First-principles data

Formula  Symmetry  Case  Theory  Result
ScHfAg4 intermetallic  P4/mmm  -  PET-OMAD-S (machine-learned potential)  volume 18 Å3/atom
Zr2TiSi2  P4/mbm  V substituting for Ti, 1 in 6  DFT-r2SCAN  lattice parameter a 6.832 angstrom; cell parameter along the c axis 3.762 angstrom; average of the 4 shortest interatomic distances from the doping site 2.683 angstrom; ΔV_atom/V_atom -0.704 %
VSe5 (vanadium selenide)  Cmcm  2D form, 2 layers thick  r2SCAN+D3(BJ)  spin polarization around the Fermi energy 36.89 %; maximum site-projected spin moment 1.291 μB
RuNi2Cu  P-6m2  (11-20) surface, 6.4 Å film  DFT-r2SCAN  calculated band gap Eg 0.0 eV